First-principles data

According to LDA, polar orthorhombic (Pca21) Hf0.5Zr0.5O2 with Y on 12.5% of the cation sites and F on 6.25% of the anion sites (stress-free, one quasi-random Hf14Zr14Y4O60F4 cell, single domain, axis 1 the long one and 3 along the polarization as counted from fluorite) (remark: not checked against measurements) has an elastic stiffness constant C44 of 84 GPa, an elastic stiffness constant C55 of 86 GPa and an elastic stiffness constant C66 of 119 GPa. At the r2SCAN level, polar o-HfO₂ co-doped on the cation sublattice with La (12.5%) and Mo (6.25%) (fully relaxed, one Hf₂₆La₄Mo₂O₆₄ special quasirandom structure (SQS), single-domain, x_1 along the long axis and x_3 along P, with P referenced to fluorite) (remark: not checked against measurements) shows an elastic stiffness constant C44 of 75 GPa, an elastic stiffness constant C55 of 53 GPa and an elastic stiffness constant C66 of 92 GPa. According to LDA, neodymium-doped HfO₂ in the polar Pca2_1 phase, Nd on 6.25% of cation sites with compensating V_O on 1.56% of O sites ((001) film, 0% biaxial strain, Hf₃₀Nd₂O₆₃ SQS cell, single domain, axis 1 = long axis, axis 3 ∥ P (fluorite reference)) (remark: not checked against measurements) has an elastic stiffness constant C44 of 90 GPa, an elastic stiffness constant C55 of 88 GPa and an elastic stiffness constant C66 of 124 GPa. According to HSE06, yttrium-doped Hf₀.₇₅Zr₀.₂₅O₂ in the polar Pca2_1 phase, Y on 12.5% of cation sites with compensating V_O on 3.12% of O sites (fully relaxed, one Hf₂₁Zr₇Y₄O₆₂ special quasirandom structure (SQS), single-domain, x_1 along the long axis and x_3 along P, with P referenced to fluorite) (remark: not checked against measurements) has an elastic stiffness constant C44 of 78 GPa, an elastic stiffness constant C55 of 59 GPa and an elastic stiffness constant C66 of 100 GPa. According to HSE06, europium-doped ZrO₂ in the polar Pca2_1 phase, Eu on 12.5% of cation sites with compensating V_O on 3.12% of O sites (fully relaxed, one Zr₂₈Eu₄O₆₂ special quasirandom structure (SQS), single-domain, x_1 along the long axis and x_3 along P, with P referenced to fluorite) (remark: not checked against measurements; a more distorted form of the stress-free polar phase is lower) has an elastic stiffness constant C44 of 71 GPa, an elastic stiffness constant C55 of 61 GPa and an elastic stiffness constant C66 of 94 GPa. At the LDA level, magnesium-doped Hf₀.₂₅Zr₀.₇₅O₂ in the polar Pca2_1 phase, Mg on 3.12% of cation sites with compensating V_O on 1.56% of O sites (fully relaxed, one Zr₂₄Hf₇MgO₆₃ special quasirandom structure (SQS), single-domain, x_1 along the long axis and x_3 along P, with P referenced to fluorite) (remark: not checked against measurements) shows an elastic stiffness constant C44 of 82 GPa, an elastic stiffness constant C55 of 85 GPa and an elastic stiffness constant C66 of 121 GPa. At the r2SCAN+rVV10 level, polar orthorhombic (Pca21) Hf₀.₂₅Zr₀.₇₅O₂ with Ti on 3.12% of the cation sites (fully relaxed, one Zr₂₄Hf₇TiO₆₄ special quasirandom structure (SQS), single-domain, x_1 along the long axis and x_3 along P, with P referenced to fluorite) (remark: not checked against measurements) shows an elastic stiffness constant C44 of 89 GPa, an elastic stiffness constant C55 of 87 GPa and an elastic stiffness constant C66 of 128 GPa. At the r2SCAN+rVV10 level, polar o-ZrO₂ co-doped on the cation sublattice with Ga (9.38%) and V (9.38%) (fully relaxed, one Zr₂₆Ga₃V₃O₆₄ special quasirandom structure (SQS), single-domain, x_1 along the long axis and x_3 along P, with P referenced to fluorite) (remark: not checked against measurements; the polar phase is strongly distorted) shows an elastic stiffness constant C44 of 69 GPa, an elastic stiffness constant C55 of 40 GPa and an elastic stiffness constant C66 of 74 GPa.